Computed values

formula & symmetry & functional & result \\
\hline
Ba2Sr2BeO5 & P-1 & DFT-r2SCAN & calculated density 5.46 g/cc; decomposition energy ΔE$_d$ (compound minus competing phases) 50 meV atom⁻¹; E$_{coh}$ per atom 5.43 eV/atom \\
FeOCl & Pca21 & r²SCAN+U & spin-spiral stabilization energy relative to the most stable collinear configuration 7.9 meV per magnetic atom; spin rotation per unit length along the spiral propagation direction 152 ° per nm; pitch length of the magnetic spiral 24 Å; angular deviation δθ from collinearity for the nearest twisted spin pair in the magnetic spiral 85 deg \\
La$_3$NiO$_4$ & P$\bar{3}$m1 & DFT-r2SCAN & ΔH$_f$ -3.1 eV/atom \\
SrCa$_2$In$_2$N$_4$ & P2$_1$/m & DFT-HSE06 & ΔH$_f$ -0.5 eV/atom \\